Crystal	Case	Theory	Remark	Result
fully strained Si0.75Ge0.25 epilayer on (001)-oriented silicon	Si atom (bonded to 3 Si at 2.35 Å and 1 Ge at 2.39 Å; 2.4 Å from the defect's centre; 7.6 Å into the Si0.75Ge0.25 from the other interface) at interstitial H (charge -1; 7.8 Å into the Si0.75Ge0.25 from the interface) in a stack	HSE06	one small model of the interface	IAO-derived net atomic charge q(Si) in the ground state 0.05 e
H-terminated Ge(001)-(2×1)	reaction SiH3(g) + H* → SiH4(g) (abstraction by a radical) at a surface Ge atom, 2.56 nm² surface cell	r2SCAN+rVV10	this method missed its lab check on barriers; no saddle was found	activation barrier relative to the start of the reaction pathway 0.00 eV; effective energy barrier including the desorption step (largest climb from any state to any later state) 0.23 eV
solvated intermediate in oxidation of the Si-Si bond of cluster SiH2(SiH3)-SiH3 (Si model) by HO2⁻ in aqueous solution	4 further explicit waters, etchant at 1 mol/L, multistep oxidation; at this point: with the bond whole	B3LYP-D4/C-PCM	-	interatomic distance r(Si-Si) for the bond to the departing group 2.366 Å
amorphous mixed oxide of indium, gallium and zinc in the atomic proportions 2:1:1	O atom (neighbours Ga at 1.85 Å (which has 4 O), Zn at 1.99 Å (4 O), In at 2.12 Å (6 O), In at 2.33 Å (5 O)), defect-free, melt-quenched sample 5, broadened by 1 eV, energy scale aligned to the experimental peak of ZnO	r2SCAN with a full core hole	such values missed their lab check; a learned potential made the glass	O K-edge absorption onset at a cross section of 0.25 Mb 532.60 eV; O K-edge absorption centroid position in the 528–548 eV window 538.70 eV; O K-edge XAS peak position (1st of 2 peaks) 534.3 eV; O K-edge XAS peak position (peak 2 of 2) 538.2 eV